{"formula": "Zn2Ge3O8", "sg": "P4332", "case": "(110) slab", "xc": "r²SCAN", "surface energy [J/m²]": 1.24}